r²SCAN-D4/SMD//B3LYP-D4 predicts that the aqueous cleavage of the Si-C bond of Si(OSiH3)2(OH)-CH3 (a cluster model of a low-k organosilicate) by HF2⁻ (3 further explicit waters, etchant at 1 mol/L, associative path) (remark: this method missed its lab check; the change with temperature is unreliable) has a log10 of the Eyring rate per bond in s⁻¹ (80 °C, 1 mol/L of etchant) of -10.1.
RPBE//rev-vdW-DF2 predicts that the surface reaction CH2CHCHCH2_ads → CH2CHCCH2_ads + H_ads on single-crystal Ir(211) (remark: not checked against measurements) has a reaction energy (each species adsorbed separately) of 0.36 eV.
r²SCAN+rVV10 on rescaled rev-vdW-DF2 geometries gives boron incorporated at one Si lattice site 0.6 Å beneath the Si-terminated (111) surface of TiSi2 (C54) (c > b > a cell setting) (remark: the same calculation in rev-vdW-DF2 missed its lab check on pure metals; the clean surface is partly reconstructed) a substitution energy (B taken from gaseous BH3 minus 3/2 H2, Si returned to solid Si) of -0.19 eV and a segregation energy (from the like site 4.4 Å deep, negative if this site is favored) of -0.60 eV.
RPBE gives the bcc W(110)/bcc Mo(110) (7 ML)/bcc W(110) trilayer (listed bottom to top, strain ≤ 0.4%, close-packed rows parallel) (remark: the same calculation in r2SCAN missed its lab check; an idealized interface) a work of adhesion (between the Mo and the upper W) of 5.77 J/m².
HSE06 ΔSCF on r²SCAN+rVV10 geometries predicts that an S atom (bonded to H and C, and to Al of the surface) of intact adsorbed MeSH on bare (0001) surface of α-Al2O3 (0.73 nm⁻² coverage) (remark: not checked against measurements) has a core-level S 2p3/2 binding-energy shift (relative to S bonded to H and C in gaseous MeSH) of 0.73 eV.
r²SCAN+rVV10 on rev-vdW-DF2 geometries gives one Ca atom on a substrate-free 1H-TaS2 single layer with an isolated S vacancy in the upper atomic plane of S (remark: this method missed its lab check; noisy, as this method makes the sheet falsely magnetic; a site away from the opening is lower) a binding energy (at its deepest site, against the free atom, positive if bound) of 4.54 eV and an energy relative to an adatom on the pristine sheet (at its deepest site) of 0.45 eV.
optB88-vdW//rev-vdW-DF2 predicts that Al(EtCp)(CH3) adsorbed on Al-terminated RuAl(100) (remark: the same calculation in rev-vdW-DF2 missed its lab check) has a formation energy (against Al(s), CH4(g) and H2(g)) of 6.28 eV.
r²SCAN on HSE06 geometries gives a Mg dopant on a Ti site in rutile titanium dioxide (charge -1, spin 1/2, about Cs symmetry, nucleus: O with 1 Mg at 2.08 Å and 2 Ti at 2.08 to 2.10 Å, with the most spin) (remark: this charge is never the stable one) a quadrupole coupling eQVzz/h of ¹⁷O of -13.4 MHz and a net spin on the atom (in its Voronoi cell) of 0.812 electrons.
HSE06-D3(BJ)//r²SCAN+rVV10 predicts that the reaction Zn* + 2 HCl(g) + TMEDA(g) → Zn vacancy holding 2 H + ZnCl2(TMEDA)(g) (TMEDA = tetramethylethylenediamine) at a top Zn atom (originally bonded to 3 O) on bare wurtzite ZnO(10-10) (1.34 nm² cell) (remark: not checked against measurements) has an overall reaction energy per atom removed of -3.02 eV.
r²SCAN gives interstitial B in alpha-quartz SiO2 in P3221 (charge -1) a Bader charge of O (one atom 0.7 Å from the defect's centre) of -1.54 e, a Bader charge of Si (one atom 2.3 Å from the defect's centre) of 2.89 e, a Bader charge of Si (one atom 2.4 Å from the defect's centre, the lower in value of 2 sorts there) of 2.89 e, a Bader charge of Si (one atom 2.4 Å from the defect's centre, the higher in value of 2 sorts there) of 3.26 e, a Bader charge of O (mean over 2 atoms 2.8 Å from the defect's centre) of -1.61 e and a Bader charge of O (mean over 2 atoms 3.0 Å from the defect's centre) of -1.62 e.
RPBE ΔSCF on r²SCAN+rVV10 geometries gives a surface Ti atom (bonded to 5 N, and to C of the adsorbate; 0.1 Å below the adsorbate-free surface's top heavy atom) beside intact adsorbed AlEt3 on bare TiN(100) (coverage 0.86 per nm²) (remark: its lab check passed, but had no case like this; its calibration, in a metal, may not carry over) a core-level Ti 2p3/2 binding energy (from the Fermi level, calibrated to one measured line) of 454.78 eV.
HSE predicts that wurtzite Al0.67Sc0.33N with silicon substituted on 18.8% of cation sites and a compensating cation-vacancy concentration of 6.25% of cation sites (0 GPa, Al20Sc16Si9N48 quasirandom supercell, single configuration, one polar domain) (remark: not checked against measurements) has an elastic constant C11 of 294 GPa, an elastic constant C12 of 143 GPa, an elastic constant C13 of 119 GPa, an elastic constant C33 of 190 GPa and an elastic constant C44 of 104 GPa.
scalar-relativistic PBE0 gives the isolated neutral N–Ba diatomic system (lowest-energy state found, with respect to the isolated atoms) (remark: not checked against measurements) an interaction energy (0.2 Å apart) of 7167.0 eV, an interaction energy (0.25 Å apart) of 4416.1 eV, an interaction energy (0.3 Å apart) of 2913.4 eV, an interaction energy (0.35 Å apart) of 2030.0 eV, an interaction energy (0.4 Å apart) of 1458.8 eV and an interaction energy (0.45 Å apart) of 1062.2 eV.
r²SCAN+rVV10 gives the reaction Si-CH3 + HCl → Si-Cl + CH4 of one molecule with one Si-CH3 bond in organosilicate glass (SiCOH) with one methyl group to each Si (modelled as Si22C22O33H66) (at one 1.84 Å bond picked for a low transition state, with the attacked Si bonded to 3 O and 1 C, and the leaving C to 3 H and 1 Si at angles of 111°, 111° and 112° to the bond, in the product) (remark: the glass is a bond-switching model) a distance from the attacked Si to the molecule's Cl of 2.04 Å.
r²SCAN ΔSCF on r²SCAN+rVV10 geometries predicts that a C atom (in C2F3O2; bonded to 3 F and C) of the adsorbed product of the step OH* + CF3COOH → O2CCF3* + H2O on hydroxylated MgO(111), with 13.1 bridging OH per nm² (coverage 1.09 per nm²) (remark: not checked against measurements; the product may have lower forms) has an initial-state part of the C 1s shift (relative to C bonded to 3 F and C in gaseous CF3COOH) of -1.97 eV.
r²SCAN with semicore states gives an O atom (bonded to 3 In at 2.08 to 2.20 Å) (the lower in coupling of 2 such) in In2O3 in the amorphous state (pristine structure from quench run 1) (remark: such values missed their lab check; a learned potential made the glass) a quadrupole coupling C_Q of ¹⁷O of 2.81 MHz.